Simulation summary

TaAgAu₂ (space group P4/mmm)
functional: DFT-r2SCAN
interband part of Im ε(ω) at a photon energy of 0.5 eV: 69
interband part of Im ε(ω) at a photon energy of 0.75 eV: 34
interband part of Im ε(ω) at a photon energy of 1 eV: 27
interband part of Im ε(ω) at a photon energy of 1.25 eV: 28
interband part of Im ε(ω) at a photon energy of 1.5 eV: 20
interband part of Im ε(ω) at a photon energy of 2 eV: 14